Simulation summary

diamond cubic Si (space group Fd-3m), C on Si's site next to interstitial N, charge -1, Cs symmetry | PBEsol at r²SCAN's lattice | average N–Si bond length (2 bonds of the defect N, 64-site supercell, single k-point) 1.654 Å | average C–Si bond length (4 bonds of the defect C, 64-site supercell, single k-point) 1.981 Å